Compound & Space group & Functional & Result \\
\hline
LiCd4F10 & C2/m & DFT (r2SCAN) & effective hole mass along a direction 3° from the a axis 4.4 mₑ; m$_h$* along b 5.1 mₑ; hole effective mass at 3 degrees from the direction perpendicular to the ab plane 23 mₑ \\
SrP8N14 & Cmcm & DFT (r2SCAN) & m$_h$* along b 1.8 mₑ; c-axis hole effective mass 4.7 mₑ; effective mass of holes in the a direction 6.3 mₑ \\
Cs$_3$Ca$_2$CdCl$_9$ & P-3m1 & r²SCAN+rVV10 & hole effective mass in the ab plane 2.4 mₑ; c-axis hole effective mass 2.4 mₑ \\
TlYBr$_4$ & C2/m & r²SCAN+rVV10 & hole effective mass m$_h$* at 10° from [001] 0.43 mₑ; m$_h$* along b 2.0 mₑ; hole effective mass m$_h$* at 10° from the (100) normal 4.5 mₑ \\
U$_2$CmO$_6$ & Cc & r²SCAN+U & m$_h$* along b 3.2 mₑ; hole effective mass m$_h$* at 2° from [001] 6.3 mₑ \\
InGa$_2$PaCl$_8$ & P2/m & r²SCAN+rVV10 & hole effective mass m$_h$* at 7° from the (100) normal 3.8 mₑ; m$_h$* along b 5.9 mₑ; hole effective mass m$_h$* at 7° from [001] 15 mₑ \\
Li3LaSe3 & R-3 & DFT (r2SCAN) & hole effective mass in the ab plane 2.2 mₑ; c-axis hole effective mass 0.96 mₑ \\
RbHoMgCl6 & P-31c & r²SCAN+rVV10 & hole effective mass in the ab plane 5.4 mₑ; c-axis hole effective mass 17 mₑ \\
ZrSb(PO$_4$)$_3$ & R3c & DFT (r2SCAN) & hole effective mass in the ab plane 8.8 mₑ; c-axis hole effective mass 5.2 mₑ \\
MnNbO$_4$ & Pm & r²SCAN+U & hole eff. mass (7° from [10−1]) 1.1 mₑ; m$_h$* along b 2.6 mₑ; hole eff. mass (16° from [101]) 5.3 mₑ \\
GaSiSe$_3$ & P-31m & r²SCAN+rVV10 & hole effective mass in the ab plane 1.8 mₑ; c-axis hole effective mass 0.55 mₑ \\
KThP$_3$O$_{10}$ & P2$_1$2$_1$2$_1$ & DFT (r2SCAN) & m$_h$* along b 3.6 mₑ; c-axis hole effective mass 43 mₑ \\